* ordered Ge0.4Si0.6 [Imma], neutral germanium-site vacancy (next to 2 Ge and 2 Si), supercell of 50 atoms, under germanium-rich conditions: HSE06 (remark: doubtful: it includes the strain energy of another functional's geometry) E_form 3.8 eV
* EuHfS3 [Pnma], (100) surface plane, thickness t = 14.1 Å: HSE06 largest on-site spin moment 6.913 μ_B
* hafnium monosulfide [I4_1md], (110) surface plane, thickness t = 8.3 Å: r2SCAN+D3(BJ) ionisation energy 2.8 eV
* Mg12PdIn3 [P4/mmm], neutral palladium on the indium site (site 2 of 2), supercell size: 32 atoms: rMS-RPBEl density of states N(E) averaged over approximately EF ± 0.4 eV 0.404 states/eV per atom
* ordered Hf0.25Zr0.75Se2 [P1]: HSE06 (remark: doubtful: it includes the strain energy of another functional's geometry) energy relative to the composition-weighted average of ZrSe2 and HfSe2 in their Pca21 forms -0.033 meV/atom
* Ge5Si9C2 [Pmm2], Ga substituting for Ge (next to 1 C), 1 in 20: PBEsol density of states N(E) averaged over approximately EF ± 0.4 eV 0.084 states/eV per atom
* TaRh2 [I41/amd], (001) surface, 12.0 Å film: EV93 density of states N(E) averaged over approximately EF ± 0.2 eV 0.561 states/eV per atom
* YCuP [P-6m2], (11-20) surface plane, thickness t = 5.8 Å: v2-sregTM work function 3.8 eV